Formula	System	Theory	Remark	Result
atomic H adsorbed on Al/Ni-terminated NiAl(110) precovered with 8.5 O per nm²	0.94 nm² cell	rev-vdW-DF2	-	nearest surface Ni distance from adsorbate H 1.69 angstrom; nearest surface Al distance from adsorbate H 1.76 angstrom
SiH(NMe2)3 adsorbed on bare Ni(111)	coverage 1.20 per nm², intact	vdW-DF2	at best metastable, as a reacted form is lower in r2SCAN+rVV10	minimum H-Ni distance between adsorbate H and surface Ni 1.76 angstrom